{"compound": "monoclinic lead hafnium oxide (PbHfO3)", "space_group": "P21/m, #11", "system": "(010) facet, 6.9 Å film", "method": "HSE06", "average nearest-neighbour interatomic distance [Å]": 2.076, "separation of the film's two opposite outermost atomic planes [Å]": 5.621, "minimum distance between any two atoms [Å]": 1.952}
{"compound": "monoclinic InGa4AlSb6", "space_group": "Pm, #6", "system": "neutral point defect Ga(Sb) (site 5 of 6), 24-atom cell, from the pure elements", "method": "r2SCAN", "formation energy E_f [eV]": 1.31}
{"compound": "orthorhombic CaAu2Zn5", "space_group": "Immm, #71", "system": "neutral point defect C(i), 24-atom cell", "method": "vdW-DF3-opt2", "average DOS within approximately ±0.4 eV of the Fermi level [states/eV per atom]": 0.334}
{"compound": "trigonal HfZrTa2Te8", "space_group": "P-3m1, #164", "system": "point defect I(Te) (site 1 of 4), 1 in 24", "method": "HSE06+D3(BJ)", "average DOS within approximately ±0.4 eV of the Fermi level [states/eV per atom]": 0.392}
{"compound": "monoclinic ScBiS2", "space_group": "C2/c, #15", "method": "PET-OMAD-S (machine-learned potential)", "K0 [GPa]": 63}
{"compound": "rutile SnO2", "space_group": "P42/mnm", "system": "P substituting for O, 12.5% P", "method": "WC", "calculated gap between the highest occupied and lowest unoccupied levels [eV]": 0.000}
{"compound": "rhombohedral Ta4Nb3C7", "space_group": "R-3m, #166", "method": "PBEsol", "C33 [GPa]": 571.3, "C44 [GPa]": 268.6, "VRH Poisson's ratio": 0.225}
{"compound": "hexagonal InSn3(0001) slab", "space_group": "P63/mmc, #194", "system": "8.2 Å film", "method": "optPBE-vdW", "work function [eV]": 3.89}
{"compound": "tetragonal Ag4TeO5", "space_group": "I4/m, #87", "method": "HISS", "calculated bandgap [eV]": 1.41}
{"compound": "rhombohedral thallium trichlorostannate (TlSnCl3)", "space_group": "R3c, #161", "method": "r²SCAN0", "calculated largest gap near EF [eV]": 4.445, "calculated gap between the highest occupied and lowest unoccupied levels [eV]": 4.445}
{"compound": "hexagonal FeCo7", "space_group": "P-6m2, #187", "system": "point defect Al(Co) (site 3 of 4), 3.57% Al", "method": "r2SCAN", "average DOS within approximately ±0.4 eV of the Fermi level [states/eV per atom]": 0.763, "near-EF spin polarization [%]": -65.21, "total magnetization of the cell [μ_B]": 58.43, "highest spin moment of any atom [μ_B]": 2.856}
{"compound": "Cr3Si-type V3Pt", "system": "point defect Sn(Pt), 1 in 8", "method": "PBEsol", "energy of substitution [eV]": 1.36}
{"compound": "monoclinic Mn2SCl2", "space_group": "C2/m, #12", "method": "TASK", "highest spin moment of any atom [μ_B]": 4.557}
{"compound": "monoclinic Ti5VC3N3", "space_group": "Pm, #6", "system": "point defect P(N) (next to 5 Ti and 1 V), 1 in 6", "method": "PBEsol", "energy of substitution [eV]": 3.46}
{"compound": "Ti3NbPt12", "space_group": "P4/mmm", "system": "neutral He interstitial, 32-atom cell", "method": "r²SCAN+SOC", "average DOS within approximately ±0.4 eV of the Fermi level [states/eV per atom]": 0.822}
{"compound": "orthorhombic NbCo6Al5(010) slab", "space_group": "Cmmm, #65", "system": "18.3 Å film", "method": "HSE06", "remark": "doubtful: it includes the strain energy of another functional's geometry", "E_surf [J/m2]": 1.98}